First-principles data

alpha-molybdenum disilicide (I4/mmm), substitutional arsenic on the silicon site
functional: r²SCAN
remark: not checked against measurements
relaxation volume: 3.0 Å³
slope of the formation energy with tensile biaxial strain in the (001) plane: -95 meV/%
slope of the formation energy with tensile strain under uniaxial stress along [100]: -36 meV/%

Si dangling bond with two N and one O back bonds near the Si(001)/Si₂N₂O interface, 3.4 Å into the amorphous Si2N2O from interface 2, total charge 0, reaction: Si-H → bare Si + H on a nearby anion
functional: HSE06
remark: one path at one site in one model; not checked against measurements
reaction energy (final less initial state): 2.58 eV

β-phase ZrF₄(100) with a single added ZrF₄ unit, reaction Zr(C2H5)* + F* + Zn(C2H5)2(g) → Zr(C2H5)2* + ZnF(C2H5)(g) at the added Zr atom (originally bonded to 6 F), cell area 1.54 nm²
functional: HSE06-D3(BJ)//r²SCAN+rVV10
remark: not checked against measurements
reaction energy of the ligand's uptake: 0.99 eV

a-Ga-Zn-O (cation ratio Ga:Zn = 1:5), Zn atom (bonded to 4 O; 3.66 Å from the defect) at an O vacancy holding two H (charge 0; as two H on metals; the missing O was bonded to 4 Zn; nearest metals Zn at 1.7 Å, Zn at 1.8 Å, Zn at 2.8 Å, Zn at 2.9 Å and Zn at 3.7 Å)
functional: r²SCAN
remark: not checked against measurements; a learned potential made the glass; with the core hole its sign may differ
initial-state Zn 1s binding-energy shift (relative to its element's mean in the defect-free film): -0.09 eV
initial-state Zn 1s binding-energy shift (relative to the same atom without the defect): -0.04 eV

wurtzite AlN with 16.7% Mg and 16.7% Si on the cation sublattice, zero stress, one Al₃₂Mg₈Si₈N₄₈ special quasirandom structure (SQS), single-domain
functional: r²SCAN+rVV10
remark: not checked against measurements
piezoelectric constant e33: 1.44 C/m²
piezoelectric constant e31: -0.58 C/m²
piezoelectric constant e15: -0.31 C/m²
piezoelectric constant e31,f of a clamped film: -1.01 C/m²

B33 ZrAl
functional: r²SCAN + SOC
remark: not checked against measurements
Fermi surface area summed over both spins: 23.4 Å⁻²
mean Fermi velocity: 5.34 ×10⁵ m/s
density of states at the Fermi level: 0.585 states/(eV atom)

gas-phase fragmentation pathway [PtCl]⁺ → [Cl]⁺ + Pt
functional: ωB97M-V//ωB97X-D3(BJ)
remark: not checked against measurements; includes a large, rough spin-orbit shift; a ground state's spin is unsure
dissociation energy at 0 K: 6.82 eV

beta-gallium oxide (C2/m), substitutional carbon on the oxygen site, O site, CN = 3 (Ga), d_avg = 1.91 Å, M = 0 μB (q = +4), 1 μB (q = +3), metastable at q = +4
functional: HISS
remark: it has rearranged away from the named sites; one charge is never the lowest (negative U); an unsure charge correction; from an extrapolated curve; such barriers missed their lab check, and real ones can be far lower
classical capture barrier from the configuration-coordinate curves (electron capture at charge +4): 0.14 eV